First-principles data

crystal & system & method & ionization potential [eV] & measured \\
\hline
coloradoite (HgTe) & (110)-oriented surface, 14.0 Å film & PBE & 4.79 & HgTe (F-43m): ionisation energy = 5.5 eV (photoelectric threshold) \\